DFT results

- m-zirconium oxide, Ca incorporated on the Zr sublattice, charge -1, spin 1/2, about C1 symmetry, nucleus: Zr with 7 O at 2.04 to 2.24 Å, 2.12 Å from the atom with the most spin: PBEsol on HSE06 geometries (remark: this charge is never the stable one) ⁹¹Zr nuclear quadrupole coupling constant (NQCC) -11.8 MHz, net unpaired spin inside the atomic Voronoi polyhedron -0.014 electrons